DFT results

| Compound | Space group | System | Functional | Remark | d_NN(Se), bulk, q = +1 [angstrom] | Löwdin partial charge of Se in the bulk for the +1 charge state [e] | Hirshfeld magnetic moment of Se in the bulk in charge state +1 [Bohr magnetons] |
|---|---|---|---|---|---|---|---|
| Si | Fd3̄m, cubic | Se_Si at a Lomer edge dislocation, Burgers vector 1/2⟨110⟩, line along ⟨110⟩, glide plane (001), core structure: 5/7 ring, one defect per 15.4 Å of line | r²SCAN | the crystal between the cell's cores is strongly sheared | 2.54 | 0.04 | 0.05 |